Simulation summary

Crystal & Space group & Case & Method & Cleavage energy [J/m^2] \\
\hline
NbTe3 & Cmcm & sheet, 2 layers & r²SCAN+D3(BJ) & 0.6 \\
ordered Hf$_{0.8}$Zr$_{0.2}$SSe & Cm & ultrathin sheet, 2-layer & rVV10 & 0.4 \\
VP$_{2}$S$_{6}$ & R3 & ultrathin sheet, 2-layer & rVV10 & 0.4 \\
SbP & P$\bar{1}$ & ultrathin sheet, 1 ML & rVV10 & 0.5 \\
HfSe$_{2}$ (hafnium selenide) & R$\bar{3}$m & ultrathin sheet, 2-layer & HSE06+D3 & 0.2 \\
SrI2 & R-3m & sheet, 2 layers & MACE-MPA-0+D3(BJ) (machine-learned potential) & 0.2 \\
Sn$_{2}$PtS$_{6}$ (tin platinum sulfide) & C2/m & ultrathin sheet, 2-layer & SevenNet-0+D3(BJ) (machine-learned potential) & 0.4 \\
AlSCl & P3m1 & sheet, 3 layers & HSE06+D3 & 0.3 \\